Within r2SCAN meta-GGA, KLi3GeO4 [P-1] is found to have a hole effective mass along a direction 21° from [11̄1] of 5.4 m₀, an effective mass of holes at 18° to the bc-plane normal of 6.0 m₀ and a hole effective mass along a direction 7° from [011] of 6.9 m₀.